Computed values

When a neutral Rh vacancy in Ti4RhCo in P4/mmm (24-atom cell) is calculated with HSE06 (remark: doubtful), the total magnetic moment per cell is 1.602 μ_B.
We ran r2SCAN on TaW2B4 in Immm and found that its atomic volume is 9.8 Å^3/atom.
When Co_Mn (15-fold site) in Mn5Si3 in P63/mcm, hexagonal (1 out of 20) is calculated with PET-OMat-S (machine-learned potential), the substitution energy E_sub is 0.02 eV.
When the (001) Ba2MgO3 surface in C2/c, monoclinic (thickness t = 12.5 Å) is calculated with HSE06, the calculated electronic band gap is 3.82 eV.
When Ti_Sn in L12 Ni3Sn (25% Ti doping) is calculated with MGGAC, the electronic DOS in a window of about ±0.4 eV centered on the Fermi energy is 0.698 states/eV per atom.
When a neutral vanadium-on-Ge antisite in VCrMnGe in F-43m, cubic (32-atom cell, μi = μi(pure element)) is calculated with PET-OMat-S (machine-learned potential), the defect formation energy is -0.04 eV.
We ran r2SCAN+rVV10 on Fe_Mo (site 1 of 3) in Mo3VS3Se5 in P3m1, trigonal (1 out of 9) and found that its substitution energy E_sub is 3.09 eV.
When Co_Rh⁰ (site 1 of 2) in Ru2Rh3CoAl6 in I4/mmm, tetragonal (24 atoms/cell) is calculated with PBEsol (remark: doubtful), the electronic DOS in a window of about ±0.4 eV centered on the Fermi energy is 0.338 states/eV per atom.